Within r2SCAN on HSE06 geometries, a complex of a nitrogen atom occupying an oxygen lattice site and the zinc vacancy in wurtzite ZnO (charge +1, spin 1, about C1 symmetry, nucleus: Zn with 3 O at 1.93 to 1.96 Å and 1 N at 2.19 Å, 2.19 Å from the atom with the most spin) (remark: the isotropic part lacks core polarization) is found to have an a_iso(⁶⁷Zn) of 18.0 MHz and a b(⁶⁷Zn) (hyperfine convention A∥ = a + 2b) of 2.63 MHz.